Computed values

According to LDA, Y4ZnAl3 (space group P4/mmm) has a formation energy of -0.44 eV atom⁻¹.
According to PBEsol+D3, a sheet of LiCN4H2O (space group P-1) (2 layers) has an ionisation energy of 5.66 eV.
At the PBEsol level, CoAg2Cu2(101) surface (space group I4/mmm) (8.1 Å film) shows a magnetic moment per atom of 0.32 μB per atom.
At the PBEsol+SOC level, SrPt2CuGa(100) surface (space group I-4m2) (4.2 Å film) shows a surface formation energy of 1.15 J m⁻².